{"formula": "RbCeZnSe3", "sg": "Cmcm", "xc": "r2SCAN+rVV10 shifted to the HSE06 gap", "direct-transition absorption onset at α = 1 × 10⁴ cm⁻¹ [eV]": 3.18, "calculated excess of the optical onset over the energy gap [eV]": 0.14, "direct-transition absorption onset at α = 10 × 10⁴ cm⁻¹ [eV]": 5.01, "direct-transition absorption coefficient α(589 nm) [per μm]": 0.00, "photovoltaic efficiency limit of a 0.5 μm film from direct optical transitions [%]": 1.8}
{"formula": "lithium molybdenum chloride Li3MoCl6", "sg": "P-31c", "xc": "r2SCAN+U", "effective mass of electrons [m_e]": 5.70}